ZrTiSi2 [Pmmm]
functional: PET-OMat-S (machine-learned potential)
volume: 16.5 Å³ per atom